First-principles data

DFT (PBEsol) predicts that Pb₃CdTe₄ [Cmmm] has a lattice constant a of 8.937 Å, a lattice constant b of 12.66 Å, a lattice constant c of 4.488 Å, a density of 8.137 g/cm³ and a mean distance to the nearest neighbour of 3.118 Å.

r2SCAN meta-GGA predicts that SnSi₅ [I4̄m2] (pressurized to 4.5 GPa) has a lattice constant a of 3.908 Å, a lattice constant c of 16.67 Å, a density of 3.381 g/cm³, a mean distance to the nearest neighbour of 2.369 Å, a shortest distance from Si to its first shell of neighbours of 2.338 Å and a longest distance from Si to its first shell of neighbours of 2.511 Å.